DFT results

[PBE] (010)-oriented Al2AgNi surface in C2/m, no. 12, 5.7 Å film: surface energy = 1.22 J/m2
[HSE06@PBE] Ta2O5 in Cmmm, no. 65: calculated band gap = 3.98 eV [observed: Ta2O5 (phase not stated): band gap 4.0 eV (n-type)]
[WC] Bi2Cu3 in P-3m1, no. 164, isolated sheet, 1 layer (remark: doubtful): density of states within about 0.2 eV of the Fermi level = 0.346 states/eV per atom
[r2SCAN] Ni3Mg4 in C2/m, no. 12: volume = 15.9 Å³/atom
[HSE06] ordered AlP0.25As0.75 in Amm2, no. 38: calculated widest gap near the Fermi level = 1.966 eV, calculated gap between filled and empty levels = 1.966 eV
[SCAN] (001)-oriented TiO2-II surface, 9.9 Å film (remark: doubtful: it includes the strain energy of another functional's geometry): surface energy = 1.35 J/m2 [observed: TiO2 (rutile, P42/mnm): mean surface energy 2.2 J/m² (calorimetry)]
[PBEsol] NbSiC2 in P3m1, no. 156 (remark: doubtful: the average over energy may be far from the value at the Fermi level itself, and can even change the other way): density of states within about 0.4 eV of the Fermi level = 0.246 states/eV per atom
[r2SCAN] PbO, isolated sheet: electron affinity = 1.83 eV